With r2SCAN with HSE06 band edges, we obtain for a S monovacancy (V(S)) in orthorhombic ZnSr2S3 (Pnma) (4c lattice site at (0.37, 0.25, 0.57) in reduced coordinates) (remark: further charges may be stable) a (+2/+1) double donor level above the valence band of 1.76 eV, a (+2/+1) double donor level below the conduction band of 1.62 eV, a (+1/0) donor level above the valence band of 1.86 eV and a donor ionization energy (+1/0) of 1.52 eV.
Calculations on As vacancy in GaAl2As3 (Cc) (site 4a at 0.37 0.42 0.12) with DD-RSH-CAM (remark: further charges may be stable) yield a (-2/-3) triple acceptor level above the valence band of 2.07 eV and a (-2/-3) triple acceptor level below the conduction band of 0.09 eV.
With DD-RSH-CAM, we obtain for P substituting for Si (P(Si)) in monoclinic lanthanum disilicate (C2/m) a (+1/-1) transition level above the valence band of 6.66 eV and a (+1/-1) transition level below the conduction band of 1.47 eV.
Calculations on Cl on S's site in Tb2S3 (Pnma) (site 4c at 0.27 0.25 0.2) with r2SCAN with HSE06 band edges (remark: Its formation energy is below zero at every Fermi level, so either the crystal takes up this defect in bulk, or a competing phase that would limit it isn't listed; 4f levels left out) yield a (+1/0) donor level above the valence band of 1.30 eV and a donor ionization energy (+1/0) of 0.02 eV.
Calculations on Al substituting for Mg (Al(Mg)) in orthorhombic ordered Mg0.75Zn0.25O (Pmmm) (Wyckoff site 1a, x = 0, y = 0, z = 0) with HSE06 yield a (+1/0) donor level above the valence band of 4.85 eV and a donor ionization energy (+1/0) of 0.03 eV.
Calculations on C on Si's site next to Ti on Si's site in β-Si3N4 (P63/m) with PBE0 (remark: some electrons of C_Si–Ti_Si(-4) may be the host's own; C_Si–Ti_Si(-4) may not be converged) yield a (-3/-4) transition level above the valence band of 5.92 eV.
With r2SCAN with HSE06 band edges, we obtain for Cl substituting for S (Cl(S)) in orthorhombic iridium(III) sulfide (Pbcn) (crystallographic site 8d, x/a = 0.15, y/b = 0.11, z/c = 0.39) (remark: further charges may be stable) a (+1/0) donor level above the valence band of 1.62 eV and a donor ionization energy (+1/0) of 0.16 eV.
With HSE06, we obtain for an In monovacancy (V(In)) in monoclinic Ti2In2O7 (C2/m) a (+2/+1) double donor level above the valence band of 1.12 eV, a (+2/+1) double donor level below the conduction band of 3.74 eV, a (+1/0) donor level above the valence band of 1.80 eV and a donor ionization energy (+1/0) of 3.07 eV.
With HSE06, we obtain for F on S's site in orthorhombic GeS2 (Fdd2) (site 16b at 0.09 0.27 0.41) a (+1/0) donor level above the valence band of 1.88 eV, a donor ionization energy (+1/0) of 1.64 eV, an acceptor ionization energy (0/-1) of 2.29 eV and a (0/-1) acceptor level below the conduction band of 1.24 eV.
Calculations on C substituting for O (C(O)) in α-PbO2-type germanium dioxide with r2SCAN with HSE06 band edges (remark: further charges may be stable) yield a (+1/0) donor level above the valence band of 2.28 eV, a donor ionization energy (+1/0) of 1.70 eV, an acceptor ionization energy (0/-1) of 3.08 eV and a (0/-1) acceptor level below the conduction band of 0.89 eV.
With DD-RSH-CAM, we obtain for S substituting for F (S(F)) in tetragonal lithium hexafluorogermanate (P42/mnm) (crystallographic position 8j, x/a = 0.31, y/b = 0.31, z/c = 0.35) (remark: further charges may be stable) a (+3/+2) triple donor level above the valence band of 5.38 eV, a (+3/+2) triple donor level below the conduction band of 8.29 eV, a (+2/+1) double donor level above the valence band of 6.40 eV, a (+2/+1) double donor level below the conduction band of 7.28 eV, a (+1/0) donor level above the valence band of 6.54 eV and a donor ionization energy (+1/0) of 7.14 eV.
With HSE06, we obtain for interstitial Sb in Sb2O3 (Pccn) a (+3/+1) transition level above the valence band of 1.90 eV, a (+3/+1) transition level below the conduction band of 1.29 eV, a (+1/-1) transition level above the valence band of 2.26 eV and a (+1/-1) transition level below the conduction band of 0.93 eV.